Calculated properties

* tetragonal ordered Cd$_{0.6}$Zn$_{0.4}$S [I$\bar{4}$m2]: Stillinger-Weber (force field) C$_{44}$ 33.19 GPa, VRH Poisson's ratio 0.291, longitudinal sound velocity v$_l$ (polycrystalline) 5.037 km/s, transverse acoustic velocity v$_T$ in polycrystalline form 2.736 km/s, Debye temperature from elastic constants 321.1 K
* Cu2Sb2O2SSe [P4mm]: MACE-MPA-0+D3(BJ) (machine-learned potential) C$_{44}$ 44.27 GPa, VRH Poisson's ratio 0.327, longitudinal sound velocity v$_l$ (polycrystalline) 4.539 km/s, transverse acoustic velocity v$_T$ in polycrystalline form 2.302 km/s, Debye temperature from elastic constants 309.1 K
* Nb2VW [P4/mmm]: HSE06 hybrid DFT C$_{44}$ -10.20 GPa
* ZrMoGaC [P3m1]: MACE-MPA-0 (machine-learned potential) C$_{44}$ 72.14 GPa, VRH Poisson's ratio 0.283, longitudinal sound velocity v$_l$ (polycrystalline) 5.300 km/s, transverse acoustic velocity v$_T$ in polycrystalline form 2.914 km/s, Debye temperature from elastic constants 393.1 K
* tetragonal Sr$_2$PtAuGa$_{12}$ [I4/mmm]: PET-OMAD-S (machine-learned potential) C$_{44}$ 27.18 GPa, VRH Poisson's ratio 0.349, longitudinal sound velocity v$_l$ (polycrystalline) 3.594 km/s, transverse acoustic velocity v$_T$ in polycrystalline form 1.733 km/s, Debye temperature from elastic constants 215.5 K
* trigonal PdNi$_6$In$_3$Sn$_2$ [P$\bar{3}$m1]: SevenNet-l3i5 (machine-learned potential) C$_{44}$ 15.16 GPa, VRH Poisson's ratio 0.442, longitudinal sound velocity v$_l$ (polycrystalline) 3.886 km/s, transverse acoustic velocity v$_T$ in polycrystalline form 1.256 km/s, Debye temperature from elastic constants 171.4 K
* tetragonal ordered TaW$_{0.8}$Mo$_{0.2}$ [P4/mmm]: EAM (force field) C$_{44}$ 115.3 GPa, VRH Poisson's ratio 0.316, longitudinal sound velocity v$_l$ (polycrystalline) 4.639 km/s, transverse acoustic velocity v$_T$ in polycrystalline form 2.407 km/s, Debye temperature from elastic constants 313.4 K
* Au7Cu [I4/mmm]: r2SCAN meta-GGA C$_{44}$ 27.38 GPa, VRH Poisson's ratio 0.435, longitudinal sound velocity v$_l$ (polycrystalline) 3.193 km/s, transverse acoustic velocity v$_T$ in polycrystalline form 1.086 km/s, Debye temperature from elastic constants 143.4 K
* Al6N5As [R3]: PET-OMAD-S (machine-learned potential) C$_{44}$ 77.72 GPa, VRH Poisson's ratio 0.266, empirical Vickers hardness estimate 13.26 GPa, longitudinal sound velocity v$_l$ (polycrystalline) 8.845 km/s, transverse acoustic velocity v$_T$ in polycrystalline form 4.993 km/s, Debye temperature from elastic constants 721.1 K
* HfNi4Zn2Ge [P4/mmm]: MACE-MPA-0 (machine-learned potential) (remark: doubtful: it relaxed to a cell whose proportions differ from the given one's by over 8%) C$_{44}$ 72.08 GPa, VRH Poisson's ratio 0.357, longitudinal sound velocity v$_l$ (polycrystalline) 4.622 km/s, transverse acoustic velocity v$_T$ in polycrystalline form 2.178 km/s, Debye temperature from elastic constants 309.4 K
* hexagonal LaPt$_2$Zn$_3$ [P6/mmm]: PET-OMat-S (machine-learned potential) C$_{44}$ 37.78 GPa, VRH Poisson's ratio 0.324, longitudinal sound velocity v$_l$ (polycrystalline) 3.839 km/s, transverse acoustic velocity v$_T$ in polycrystalline form 1.958 km/s, Debye temperature from elastic constants 246.6 K
* rhombohedral Rh$_3$Cu$_2$ [R$\bar{3}$m]: MACE-MPA-0 (machine-learned potential) C$_{44}$ 72.32 GPa, VRH Poisson's ratio 0.311, longitudinal sound velocity v$_l$ (polycrystalline) 5.385 km/s, transverse acoustic velocity v$_T$ in polycrystalline form 2.820 km/s, Debye temperature from elastic constants 394.7 K
* rhombohedral MgBe$_4$SSe$_4$ [R3m]: PET-OMat-S (machine-learned potential) C$_{44}$ 25.90 GPa, VRH Poisson's ratio 0.268, longitudinal sound velocity v$_l$ (polycrystalline) 5.629 km/s, transverse acoustic velocity v$_T$ in polycrystalline form 3.170 km/s, Debye temperature from elastic constants 397.4 K
* tetragonal MnCo$_2$Mg$_3$ [P4/mmm], lattice parameters set to MnCo$_2$Tl$_3$ values: SevenNet-0 (machine-learned potential) C$_{44}$ 32.62 GPa, VRH Poisson's ratio 0.142, longitudinal sound velocity v$_l$ (polycrystalline) 3.529 km/s, transverse acoustic velocity v$_T$ in polycrystalline form 2.280 km/s, Debye temperature from elastic constants 282.8 K
* CaIn2Bi2 [P63/mmc]: DFT (PBEsol) C$_{44}$ 16.94 GPa, VRH Poisson's ratio 0.291, longitudinal sound velocity v$_l$ (polycrystalline) 2.952 km/s, transverse acoustic velocity v$_T$ in polycrystalline form 1.603 km/s, Debye temperature from elastic constants 165.1 K
* XeCl4 [I4/m], at 4 GPa: rVV10 C$_{44}$ -0.76 GPa
* hexagonal vanadium digermanide [P6$_2$22]: PET-OMAD-S (machine-learned potential) C$_{44}$ 107.0 GPa, VRH Poisson's ratio 0.205, longitudinal sound velocity v$_l$ (polycrystalline) 6.085 km/s, transverse acoustic velocity v$_T$ in polycrystalline form 3.706 km/s, Debye temperature from elastic constants 503.2 K
* BaRh3Ge2 [P6/mmm]: DFT (PBEsol) C$_{44}$ 80.48 GPa, VRH Poisson's ratio 0.274, longitudinal sound velocity v$_l$ (polycrystalline) 5.143 km/s, transverse acoustic velocity v$_T$ in polycrystalline form 2.869 km/s, Debye temperature from elastic constants 363.9 K
* Ti4MnAu3 [P4/mmm]: MACE-MPA-0 (machine-learned potential) C$_{44}$ 47.26 GPa, VRH Poisson's ratio 0.386, longitudinal sound velocity v$_l$ (polycrystalline) 3.958 km/s, transverse acoustic velocity v$_T$ in polycrystalline form 1.703 km/s, Debye temperature from elastic constants 226.4 K
* ScFeC2 [P4/nmm]: PET-OMat-S (machine-learned potential) C$_{44}$ 54.64 GPa, VRH Poisson's ratio 0.294, longitudinal sound velocity v$_l$ (polycrystalline) 7.863 km/s, transverse acoustic velocity v$_T$ in polycrystalline form 4.245 km/s, Debye temperature from elastic constants 650.6 K
* cubic CsNa$_2$Sb [Fm$\bar{3}$m]: DFT (PBEsol) C$_{44}$ 7.40 GPa, VRH Poisson's ratio 0.283, longitudinal sound velocity v$_l$ (polycrystalline) 2.870 km/s, transverse acoustic velocity v$_T$ in polycrystalline form 1.580 km/s, Debye temperature from elastic constants 165.3 K
* CsNa2As [R3m]: SevenNet-0 (machine-learned potential) C$_{44}$ 5.22 GPa, VRH Poisson's ratio 0.234, longitudinal sound velocity v$_l$ (polycrystalline) 2.791 km/s, transverse acoustic velocity v$_T$ in polycrystalline form 1.643 km/s, Debye temperature from elastic constants 161.1 K
* PdNiSi [P4/nmm]: PET-OMat-S (machine-learned potential) C$_{44}$ 62.29 GPa, VRH Poisson's ratio 0.350, longitudinal sound velocity v$_l$ (polycrystalline) 5.640 km/s, transverse acoustic velocity v$_T$ in polycrystalline form 2.705 km/s, Debye temperature from elastic constants 386.7 K
* hexagonal Ti$_4$HfSiN$_2$ [P$\bar{6}$m2]: SevenNet-0 (machine-learned potential) C$_{44}$ 39.26 GPa, VRH Poisson's ratio 0.355, longitudinal sound velocity v$_l$ (polycrystalline) 5.638 km/s, transverse acoustic velocity v$_T$ in polycrystalline form 2.673 km/s, Debye temperature from elastic constants 370.5 K
* GeCO4 [I-4]: MACE-MPA-0 (machine-learned potential) C$_{44}$ 31.70 GPa, VRH Poisson's ratio 0.252, longitudinal sound velocity v$_l$ (polycrystalline) 4.821 km/s, transverse acoustic velocity v$_T$ in polycrystalline form 2.777 km/s, Debye temperature from elastic constants 403.7 K
* tetragonal Ag$_2$CuAl [P4/mmm]: HSE06 hybrid DFT (remark: doubtful: it relaxed to a cell whose proportions differ from the given one's by over 8%) C$_{44}$ 70.36 GPa
* tetragonal CoAu$_4$Ni$_2$Cu [P4mm]: r2SCAN meta-GGA (remark: doubtful) C$_{44}$ 77.06 GPa, VRH Poisson's ratio 0.400, longitudinal sound velocity v$_l$ (polycrystalline) 3.733 km/s, transverse acoustic velocity v$_T$ in polycrystalline form 1.522 km/s, Debye temperature from elastic constants 211.4 K
* TlGaSSe [P63mc]: MACE-MPA-0+D3(BJ) (machine-learned potential) C$_{44}$ 6.34 GPa, VRH Poisson's ratio 0.312
* Ba4SrO5 [I4/m]: rigid-ion Morse (force field) C$_{44}$ 18.64 GPa, VRH Poisson's ratio 0.280, longitudinal sound velocity v$_l$ (polycrystalline) 4.127 km/s, transverse acoustic velocity v$_T$ in polycrystalline form 2.283 km/s, Debye temperature from elastic constants 278.8 K
* hexagonal Mn$_4$NiC$_2$As [P$\bar{6}$m2]: HSE06 hybrid DFT (remark: doubtful) C$_{44}$ 36.58 GPa, VRH Poisson's ratio 0.309, longitudinal sound velocity v$_l$ (polycrystalline) 5.282 km/s, transverse acoustic velocity v$_T$ in polycrystalline form 2.775 km/s, Debye temperature from elastic constants 402.1 K
* FeCo2Ni9 [P4/mmm], at 4 GPa: EAM (force field) C$_{44}$ 128.6 GPa, VRH Poisson's ratio 0.315, longitudinal sound velocity v$_l$ (polycrystalline) 5.758 km/s, transverse acoustic velocity v$_T$ in polycrystalline form 2.994 km/s, Debye temperature from elastic constants 451.9 K
* tetragonal Sc$_2$Ir$_{11}$AuIn$_2$ [I4/mmm]: PET-OMat-S (machine-learned potential) C$_{44}$ 133.8 GPa, VRH Poisson's ratio 0.308, longitudinal sound velocity v$_l$ (polycrystalline) 4.475 km/s, transverse acoustic velocity v$_T$ in polycrystalline form 2.357 km/s, Debye temperature from elastic constants 312.8 K